DFT results

At the PBE level, Ni<sub>5</sub>Pd<sub>4</sub>Fe<sub>2</sub>Mn in Pmm2, No. 25 (remark: doubtful: it includes the strain energy of another functional's geometry) shows a formation energy of -0.08 eV/atom.

At the PBEsol level, Ca<sub>2</sub>NI in R-3m, No. 166 (-3% uniaxial deformation along [11-20]) shows a theoretical smallest direct gap of 2.266 eV.

At the PBE level, an atomically thin sheet of SnTiS<sub>4</sub> shows an electron affinity of 6.31 eV.

According to PBEsol, BaH<sub>2</sub>GeO<sub>4</sub> in I-42d, No. 122 (at 6 gigapascals) has a mean electron effective mass of 0.43 m_e.

At the PBE level, ordered Sn<sub>0.5</sub>Si<sub>2.5</sub>C in Cm, No. 8 (under biaxial strain of -1.5% in the (001) plane) shows a density of states within about 0.2 eV of the Fermi level of 0.096 states/eV per atom, an energy relative to the unstrained cell of 5.332 meV/atom and a mean in-plane stress, positive in tension of -3.341 GPa.

According to r²SCAN, Ge2Si3 in C2/m has a theoretical smallest direct gap of 1.059 eV.

At the SevenNet-0 (machine-learned potential) level, RuLiN in P6<sub>3</sub>mc, No. 186 (under biaxial strain of +2.4% in the (0001) plane) shows an energy relative to the unstrained cell of 4.973 meV/atom and a mean in-plane stress, positive in tension of 3.204 GPa.

According to r²SCAN, HgNb in Pmma, No. 51 has a density of 12.80 g/cm³, a mean distance to the nearest neighbour of 2.899 Å, a lattice constant a of 4.814 Å, a lattice constant b of 3.005 Å, a lattice constant c of 5.264 Å and a mean distance from the Hg site to its 12 nearest neighbours of 3.004 Å.

At the SevenNet-l3i5 (machine-learned potential) level, ScBN2 in R3m shows a lowest optical phonon at the zone centre (negative if imaginary) of 154.0 cm⁻¹.

According to PBE, Zn<sub>5</sub>CdO<sub>6</sub> in P3m1, No. 156 (under biaxial strain of -0.5% in the (0001) plane) (remark: doubtful: the gap is so narrow that the bands may be inverted) has a mean electron effective mass of 0.08 m_e.

At the PBE level, ZnTeO<sub>4</sub> in F-43m, No. 216 shows a formation energy of -0.58 eV/atom.

At the PET-OMat-S+D3(BJ) (machine-learned potential) level, ScHS2 in Cmc21 (+1% biaxial strain in the (010) plane) shows a volume of 19.1 Å³/atom.